DFT results

When the reaction C2H4(g) → C2H4* (addition to dangling bonds; one C atom bonds to each site) at two top atoms that face each other across a trough (bare Si and bare C) on otherwise H-terminated 4H-SiC(11-20) (1.07 nm² slab cell) is calculated with r2SCAN+rVV10, the length of the newly formed C-Si bond in the product is 1.90 Å and the d_C-C (new bond, final state) is 1.58 Å.